DFT results

Crystal	Space group	Case	Method	Computed largest energy gap near the Fermi level [eV]	Computed occupied-unoccupied gap [eV]	net spin magnetic moment per cell [μB]	Maximum local spin moment [μB]
AgCsO	I4/mmm, #139	neutral interstitial copper (Cuᵢ), 36-atom cell	HSE06	0.972	0.972	1	0.194